CaMnB4C4 in P4/m
functional: DFT-PBEsol
ΔE$_{f}$: 0.1 eV atom⁻¹

ordered In$_{0.75}$Al$_{0.25}$Sb in R3m
functional: WC
ΔE$_{f}$: -0.1 eV atom⁻¹

NaPF4 in Cmcm
functional: PBE+D3(BJ)
ΔE$_{f}$: -2.5 eV atom⁻¹

α-cristobalite silica
functional: DFT (r2SCAN)
ΔE$_{f}$: -3.0 eV atom⁻¹
measured: formation enthalpy = -908.35 kJ/mol (α cristobalite, 298 K)

LiAlTe$_{2}$ (lithium aluminum telluride) in R3m
functional: DFT-PBEsol
ΔE$_{f}$: -0.6 eV atom⁻¹

ordered InSe$_{0.875}$S$_{0.125}$ in Pm
functional: r2SCAN+D4
remark: doubtful: it includes the strain energy of another functional's geometry
ΔE$_{f}$: -0.7 eV atom⁻¹

CdAsTe3 in C2/m
functional: optB88-vdW
ΔE$_{f}$: 0.0 eV atom⁻¹

CSiO$_{4}$ in P$\bar{3}$m1
functional: DFT-PBEsol
ΔE$_{f}$: -1.5 eV atom⁻¹

Pb$_{3}$Hg$_{3}$S$_{2}$Se$_{4}$ in P4mm
functional: DFT (LDA)
remark: doubtful: it includes the strain energy of another functional's geometry
ΔE$_{f}$: -0.3 eV atom⁻¹

Ga2InB3N6 in P3m1
functional: PET-OMat-S (machine-learned potential)
ΔE$_{f}$: -0.2 eV atom⁻¹

LaBi$_{2}$ in Cmmm
functional: MS2
remark: doubtful: it includes the strain energy of another functional's geometry
ΔE$_{f}$: -0.8 eV atom⁻¹

glaserite-type K$_{3}$HoV$_{2}$O$_{8}$
functional: PBE+U
ΔE$_{f}$: -2.7 eV atom⁻¹